DFT results

Calculations on an isolated sheet of LiOH (P4/nmm) (1 ML) with HSE06+D4 yield a theoretical direct gap Eg,dir of 5.452 eV. With DFT-r2SCAN, we obtain for a neutral Mg vacancy in MgSiO3 (R32) (40-atom cell, from the pure elements) (remark: doubtful: it includes the strain energy of another functional's geometry) an energy of formation of 8.47 eV. With DFT-PBEsol, we obtain for CoNiSi2(010) surface (Pmc21) (film 11.5 angstroms in thickness) an E_surf of 3.33 J m-2. With DFT-PBEsol, we obtain for Hg3Zn2SeTe4(11-20) surface (R3m) (film 4.4 angstroms in thickness) an average nearest-neighbor distance of 2.589 Å, a geometric slab thickness excluding atomic radii of 2.991 Å and a shortest interatomic distance of 2.372 Å. Calculations on TiMoPt2Ni2(010) surface (Cm) (film 6.8 angstroms in thickness) with DFT-r2SCAN yield a vacuum work function of 4.49 eV. Calculations on PdCuSi2Ge2 (R3m) with DFT-PBE yield a density of electronic states g(E) within roughly 0.4 eV on either side of the Fermi level of 0.350 states/eV per atom. With RPBE, we obtain for an isolated sheet of ordered MoS1.5Te0.5 (remark: doubtful) an E_vac − E_CBM of 4.46 eV. With optB86b-vdW, we obtain for an isolated sheet of ordered Hf0.5Zr0.5S2 (C2/m) (thickness of 2 layers) an ionisation energy of 6.47 eV. Calculations on an isolated sheet of ZnGa2P2I2 with DFT-PBE (remark: doubtful) yield an ionisation energy of 5.51 eV. With HSE06@PBE, we obtain for an isolated sheet of HfZrS3Se (Cm) (1 ML) an ionisation energy of 6.50 eV. With PBE+D3(BJ), we obtain for HfZrSn2S4Se4 (C2/m) a theoretical gap between the highest occupied and lowest unoccupied levels of 0.000 eV. With HSEsol, we obtain for chalcopyrite MgSiAs2(110) surface (I-42d) (film 6.3 angstroms in thickness) an E_vac − E_CBM of 4.65 eV. Calculations on LaYSb2(11-20) surface (R-3m) (film 9.0 angstroms in thickness) with DFT-PBE yield a vacuum work function of 3.75 eV. With DFT-HSE06, we obtain for the (010) surface of CsNC (Amm2) (11.5 Å film) a theoretical direct gap Eg,dir of 6.335 eV. With MACE-MPA-0 (machine-learned potential), we obtain for Y4HfZrSi2O14 (Cm) a V/N of 15.0 Å^3/atom. Calculations on α-quartz SiO2(0001) surface (P3221) (film 10.9 angstroms in thickness) with rSCAN yield an E_vac − E_CBM of 4.45 eV. When SiO2 (amorphous) is measured, the electron affinity is 0.9 eV (300 K, approximate).